Simulation summary

Calculations on HNMe2 adsorbed on α-quartz SiO2(0001) with 9.7 geminal silanols per nm² (associative (non-dissociative) adsorption at 0.70 nm⁻²) with ωB97M-V//r²SCAN+rVV10 (remark: the same calculation in r2SCAN+rVV10 missed its lab check) yield an adsorption energy E_ads (negative = exothermic) of -0.64 eV.
With r²SCAN+rVV10, we obtain for SF4 adsorbed on amorphous HfO2 with 6.7 OH per nm² (coverage 0.84 per nm², intact) (remark: not checked against measurements; one small patch, and a learned potential made the glass) an adsorption energy E_ads (negative = exothermic) of -1.06 eV.
With r²SCAN+rVV10, we obtain for WCl5 on the Si(100)-(2×1):Cl surface, one Cl on every dimer atom (associative (non-dissociative) adsorption at 0.85 nm⁻²) (remark: not checked against measurements) an adsorption energy E_ads (negative = exothermic) of -0.40 eV.
Calculations on 1-dimethylamino-2-propanol adsorbed on hydroxylated α-Al2O3(0001), with 15.3 bridging OH per nm² (associative (non-dissociative) adsorption at 0.73 nm⁻²) with HSE06-D3//r²SCAN+rVV10 (remark: not checked against measurements) yield an adsorption energy E_ads (negative = exothermic) of -1.07 eV.